According to PBEsol, the (100) face of ordered In<sub>0.75</sub>Ga<sub>0.25</sub>Te [I-42m, #121] (12.4-Å-thick slab) has a surface energy per unit area of 0.21 J m-2.

According to r2SCAN, the (10-10) face of ZnGeN<sub>2</sub> [R-3m, #166] (4.3-Å-thick slab) has a surface energy per unit area of 2.00 J m-2.

At the r2SCAN level, the (110) face of Rb<sub>2</sub>SiF<sub>6</sub> [Fm-3m, #225] (12.2-Å-thick slab) shows a surface energy per unit area of 0.21 J m-2.

According to rigid-ion Morse (force field), the (100) face of anatase-type SnO<sub>2</sub> (4.0-Å-thick slab) has a surface energy per unit area of 1.70 J m-2.

At the PBE level, the (001) face of CuAl<sub>2</sub> [P2/m, #10] (19.6-Å-thick slab) (remark: doubtful: it includes the strain energy of another functional's geometry) shows a surface energy per unit area of 0.87 J m-2.

According to PBE, the (100) face of ZrO<sub>2</sub> [P4<sub>2</sub>/nmc, #137] (12.7-Å-thick slab) has a surface energy per unit area of 1.17 J m-2. When ZrO2 (tetragonal, P42/nmc) is measured, the mean surface energy is 0.9 J/m² (nanostructure, surface enthalpy, nanocrystalline samples, area from XRD crystallite size, oxide melt solution calorimetry).

At the MACE-MPA-0 (machine-learned potential) level, the (100) face of Co<sub>2</sub>RuV<sub>3</sub>Si<sub>3</sub> [Imm2, #44] (7.7-Å-thick slab) shows a surface energy per unit area of 1.55 J m-2.

At the PBEsol level, the (11-20) surface of PbSnSeTe [R3m] (6.6 Å film) shows a surface energy per unit area of 0.45 J m-2.

According to SevenNet-0 (machine-learned potential), the (100) face of Fe<sub>3</sub>Mn<sub>2</sub> [C2/m, #12] (10.4-Å-thick slab) has a surface energy per unit area of 2.03 J m-2.

According to SevenNet-l3i5 (machine-learned potential), the (11-20) face of SiTiN<sub>2</sub> [R-3m, #166] (8.3-Å-thick slab) has a surface energy per unit area of 2.17 J m-2.

At the PBEsol+SOC level, the (110) face of zinc-blende MgTe (6.9-Å-thick slab) (remark: doubtful: it includes the strain energy of another functional's geometry) shows a surface energy per unit area of 0.38 J m-2.

At the LDA level, the (010) face of TiWSi<sub>2</sub> [P-6m2, #187] (8.9-Å-thick slab) (remark: doubtful: it includes the strain energy of another functional's geometry) shows a surface energy per unit area of 2.51 J m-2.

According to EAM (force field), the (0001) face of dhcp Co (13.9-Å-thick slab) has a surface energy per unit area of 2.31 J m-2. Experimentally, Co (phase not stated) has a mean surface energy of 1.95 J/m² (at melting point).

According to optB88-vdW, the (110) face of BiPd<sub>2</sub>SrP [I4mm, #107] (4.4-Å-thick slab) (remark: doubtful: it includes the strain energy of another functional's geometry) has a surface energy per unit area of 0.66 J m-2.

At the r²SCAN+D3(BJ)-ATM level, the (100) face of ordered In<sub>0.8</sub>Ga<sub>0.2</sub>Sb [I-4m2, #119] (4.6-Å-thick slab) (remark: doubtful: it includes the strain energy of another functional's geometry) shows a surface energy per unit area of 0.47 J m-2.

At the PBE level, the (110) surface of chalcopyrite LiGaTe2 [I-42d] (9.1 Å film) shows a surface energy per unit area of 0.28 J m-2.

At the PBEsol level, the (100) face of rutile CrO<sub>2</sub> [P4<sub>2</sub>/mnm, #136] (11.0-Å-thick slab) shows a surface energy per unit area of 1.14 J m-2.

At the r²SCAN+D3(BJ)-ATM level, the (11-20) face of ordered In<sub>0.4</sub>Ga<sub>0.4</sub>Al<sub>0.2</sub>As [R3m, #160] (6.2-Å-thick slab) (remark: doubtful: it includes the strain energy of another functional's geometry) shows a surface energy per unit area of 0.78 J m-2.

According to PBE, the (11-20) face of TaFeN<sub>2</sub> [P-6m2, #187] (5.9-Å-thick slab) has a surface energy per unit area of 1.39 J m-2.

At the PET-MAD-S 1.6 (machine-learned potential) level, the (110) face of SnZrSe<sub>4</sub> [Imma, #74] (10.9-Å-thick slab) shows a surface energy per unit area of 0.37 J m-2.

At the PBEsol level, the (001) surface of Sc2TaNbO8 [Immm] (6.8 Å film) shows a surface energy per unit area of 0.41 J m-2.

At the PBEsol level, the (010) face of MoPt2-type Ni<sub>2</sub>V (5.3-Å-thick slab) shows a surface energy per unit area of 3.27 J m-2.

According to PBE+D4, the (111) surface of cubic SrF2 [Fm-3m] (16.6 Å film) (remark: doubtful: it includes the strain energy of another functional's geometry) has a surface energy per unit area of 0.41 J m-2. When it is measured, the surface energy is 0.356 J/m² (single crystal, (111) face, cleavage).

At the r²SCAN+D3(BJ)-ATM level, the (100) face of Ga<sub>2</sub>InAs<sub>3</sub> [Imm2, #44] (8.2-Å-thick slab) shows a surface energy per unit area of 0.74 J m-2.